Computed values

compound & space group & case & functional & remark & S 2p binding energy shift with respect to the pristine bulk [eV] & initial-state contribution to the S 2p core-level shift relative to the perfect crystal [eV] & final-state term of the S 2p CLS (referenced to the defect-free bulk) [eV] \\
\hline
zinc blende ZnS & No. 216 & Ag(Zn) center, charge -1, atom: S with 3 Zn at 2.28 Å and 1 Ag at 2.49 Å, 2.5 Å from the defect & r2SCAN ΔSCF & such values missed their lab check, which had only other elements & -0.83 & -0.83 & 0.00 \\